Calculated properties

Calculations on Sc2HfTe4 [Cmmm] with SG4 yield an average volume per atom of 26.4 Å^3/atom.

With LDA, we obtain for Rb3SeO4H [P-43m] an average volume per atom of 20.3 Å^3/atom.

With MGGAC, we obtain for Sc2IrCu [Fm-3m] (biaxially strained by +2.4% in the (110) plane) a density of states N(E) averaged over approximately E_F ± 0.2 eV of 0.539 states/eV per atom and a mean carrier speed at the Fermi energy of 4.872 10⁵ m/s.

Calculations on Sr3Ag2Mg2P4 [P-3m1] with AM05 yield an average volume per atom of 22.9 Å^3/atom.

Calculations on Ta4Nb3 [P6/mmm] (biaxially strained by -3.6% in the (0001) plane) with HSE06 yield a wavenumber of the lowest-lying optical phonon at the Brillouin zone centre (negative if imaginary) of 98.38 cm⁻¹.

With HSE06, we obtain for ScSbSe [P4/nmm] (uniaxial [001] strain of +3%) a calculated band-gap energy of 0.00 eV.

Calculations on NaInGeF6 [P312] with PBEsol yield an average volume per atom of 16.9 Å^3/atom.

Calculations on Co2B [I4/mcm] (biaxially strained by +1.6% in the (001) plane) with PBEsol+DMFT yield a largest persistent d-electron local moment in the paramagnet of 0.478 Bohr magnetons, a largest instantaneous d-shell magnetic moment of 1.503 Bohr magnetons and an effective mass enhancement of 1.816.

Calculations on Ga2Al4N5P [P3m1] (biaxially strained by +0.75% in the (11-20) plane) with PBEsol (remark: without LO-TO splitting) yield an ω_max(Γ) of 771 cm⁻¹.

Calculations on Ba2Zn2AsSbF2 [P4mm] with vdW-DF-cx (remark: without LO-TO splitting) yield an ω_max(Γ) of 264 cm⁻¹.

Calculations on WTa3C4 [Amm2] with r²SCAN+SOC yield a calculated band-gap energy of 0.00 eV.

Calculations on Ta2Pd3RhAl2 [I4mm] with PBEsol yield an E_f of -0.67 eV per atom.

With r²SCAN, we obtain for Ti3Co2Cu [P4/mmm] (biaxially strained by -3% in the (001) plane) a strain component in the direction normal to (001) of 3.399 %.

With LAK, we obtain for Sn2O3 [P2_1/c] (remark: doubtful: it includes the strain energy of another functional's geometry) an E_f of -1.69 eV per atom.

With PBEsol, we obtain for Zn2HgTe3 [I2_12_12_1] an average volume per atom of 26.8 Å^3/atom.

With MACE-MPA-0 (machine-learned potential), we obtain for Sc6InBi2S3 [C2/m] a Voigt–Reuss–Hill shear modulus of 34.08 GPa, an isotropic Young's modulus in the Voigt–Reuss–Hill (VRH) scheme of 88.62 GPa, a VRH Poisson's ratio of 0.300, an isotropic aggregate V_P of 4.545 km/s, a polycrystalline shear wave velocity of 2.428 km/s and a Debye temperature from elastic constants of 290.3 K.

With PBEsol, we obtain for Pt2Cu2AsPS4 [Cm] a wavenumber of the lowest-lying optical phonon at the Brillouin zone centre (negative if imaginary) of 84.80 cm⁻¹.

With PBEsol, we obtain for EuGe2-type BaSi2 a Debye temperature from elastic constants of 342.0 K. When BaSi2 (Pnma) is measured, the Debye temperature is 260 K.

Calculations on BaAg2Se2 [I4/mmm] with LDA yield a calculated band-gap energy of 0.58 eV.

With HSE06, we obtain for PtTiCuAl [P42/mmc] a density of states N(E) averaged over approximately E_F ± 0.2 eV of 0.340 states/eV per atom, a spin polarisation near the Fermi level of 6.39 % and a maximum local spin moment of 0.831 Bohr magnetons.

With LDA, we obtain for Ba2Cu2CoO2S2 [I4/mmm] a magnetization M of 0.21 μB per atom.

Calculations on V [Im-3m] with WC yield a density of states N(E) averaged over approximately E_F ± 0.4 eV of 1.677 states/eV per atom.

Calculations on Ti2V2CN [Imm2] with PBEsol (remark: without LO-TO splitting) yield an ω_max(Γ) of 769 cm⁻¹.

With OFR2, we obtain for RhPt2Zn [Cmmm] (-4.5% biaxial strain in the (001) plane) a mean carrier speed at the Fermi energy of 4.634 10⁵ m/s, an energy difference ΔE with respect to the unstrained lattice of 76.16 meV/atom and an average in-plane normal stress (+ tensile, − compressive) of -17.31 GPa.